wurtzite AlN (space group P63mc), C on N's site next to Mg on Al's site, charge 0, spin 1, about Cs symmetry | r²SCAN on HSE06 geometries (remark: the ground state is unsure) | net spin magnetization summed over all Al sites 0.13 electrons | net spin magnetization summed over all C sites 1.27 electrons | net spin magnetization summed over all Mg sites 0.06 electrons | net spin magnetization summed over all N sites 0.54 electrons
α-Al2O3 (space group No. 167), complex of a Hf substitutional on Al and a Zr substitutional on Al (Hf_Al–Zr_Al), q = -1, S = 1/2, approximately C1 symmetry | DD-PBE0 on HSE06 geometries | net spin magnetization summed over all Al sites 0.04 electrons | net spin magnetization summed over all Hf sites 0.27 electrons | net spin magnetization summed over all O sites 0.31 electrons | net spin magnetization summed over all Zr sites 0.38 electrons